DFT results

compound & system & theory & remark & result \\
\hline
OH-terminated SiO₂(101) (α-cristobalite, single silanols, 4.9 OH nm⁻²) & etch step (*O)3SiF + HF(g) → (*O)2SiF2 + *OH (HF breaking the Si-O back bond; biaxially strained by -2%), supercell cross-section 1.57 nm² & HSE06-D3(BJ)//r²SCAN+rVV10 & - & calculated thin-slab bandgap (before the etch step, surface states included) 7.83 eV; vacuum-aligned HOMO level of the starting slab -9.20 eV; slab LUMO energy vs. vacuum before the reaction step -1.37 eV; calculated band gap of the thin slab at the transition state, including surface states 7.61 eV; calculated E_gap (thin slab, incl. surface states, products adsorbed) 7.92 eV \\
hydrogen-terminated germanium (110) with one Ge-H bond per top-layer atom & etch step (*Ge)(*GeH)Ge(OH)2 + HF(g) → (*Ge)GeF(OH)2 + *GeH2 (HF breaking the Ge-Ge chain bond; once the site has reacted with 1 H2O), supercell cross-section 1.36 nm² & r²SCAN+rVV10 & its k-points omit Γ, so the gap may be too wide & calculated thin-slab bandgap (before the etch step, surface states included) 2.02 eV; calculated band gap of the thin slab at the transition state, including surface states 1.44 eV; calculated E_gap (thin slab, incl. surface states, products adsorbed) 1.75 eV \\
otherwise clean Si(001) 2×1 & reaction CH3* → CH2* + H* (decomposition of an adsorbed fragment; the group's H moves to a surface Si atom that is bonded to its site, and its C atom bonds to a surface Si atom that is bonded to its site) at neighbouring atoms of two dimers in one row (Si-CH3 and Si-H), slab area 2.36 nm² per cell & r²SCAN+rVV10 & its k-points omit Γ, so the gap may be too wide & calculated electronic gap of the thin slab model with its surface states prior to the reaction step 0.55 eV; calculated thin-slab band gap including surface states at the transition state 0.44 eV \\
hydroxylated monoclinic ZrO₂(1̄11), with 4.5 bridging OH per nm² & reaction O-H* + Zr(MeCp)2Me(OMe) → O-Zr(MeCp)2Me* + MeOH (first ligand exchange), slab area 1.33 nm² per cell & HSE06-D3(BJ)//r²SCAN+rVV10 & - & calculated electronic gap of the thin slab model with its surface states prior to the reaction step 5.54 eV; vacuum-referenced highest occupied level of the unreacted slab -7.23 eV; energy of the slab's lowest unoccupied state relative to the vacuum level before reaction -1.69 eV; calculated thin-slab band gap including surface states at the transition state 4.48 eV; calculated thin-slab band gap with surface states for the product surface after any gaseous product has desorbed 4.33 eV; highest occupied level of the slab relative to the vacuum level after the reaction and removal of any gaseous product -5.81 eV \\
hydroxylated α-Al2O3(0001), with 15.3 bridging OH per nm² & reaction O-H* + Al(OMe)3 → O-Al(OMe)2* + MeOH (first ligand exchange), 1.37 nm² cell & HSE06-D3(BJ)//r²SCAN+rVV10 & - & calculated electronic gap of the thin slab model with its surface states prior to the reaction step 5.65 eV; vacuum-referenced highest occupied level of the unreacted slab -6.33 eV; energy of the slab's lowest unoccupied state relative to the vacuum level before reaction -0.68 eV; calculated thin-slab band gap including surface states at the transition state 5.87 eV; calculated thin-slab band gap with surface states for the product surface after any gaseous product has desorbed 5.71 eV; highest occupied level of the slab relative to the vacuum level after the reaction and removal of any gaseous product -6.61 eV \\
β-phase Si₃N₄(0001) at coverages of 6.0 NH₂ nm⁻² and 6.0 NH nm⁻² & reaction N-TaCl4* + N2H4 → N-TaCl3(NHNH2)* + HCl (co-reactant's ligand exchange; following N-H* + TaCl5 → N-TaCl4* + HCl; the grafted Ta is bonded to one N of the surface; one surface proton has also moved), slab area 1.50 nm² per cell & HSE06-D3(BJ)//r²SCAN+rVV10 & - & calculated electronic gap of the thin slab model with its surface states prior to the reaction step 3.42 eV; vacuum-referenced highest occupied level of the unreacted slab -6.55 eV; energy of the slab's lowest unoccupied state relative to the vacuum level before reaction -3.12 eV \\
clean β-Ga₂O₃(010) surface & etch step HBr(g) → Br (on 2 Ga) + H (on 1 O) (HBr splitting its H-Br bond, starting over Ga and O), supercell cross-section 1.37 nm² & r²SCAN+rVV10 & the surface is metastable, as it has a lower form & calculated thin-slab bandgap (before the etch step, surface states included) 1.87 eV; calculated E_gap (thin slab, incl. surface states, products adsorbed) 1.89 eV \\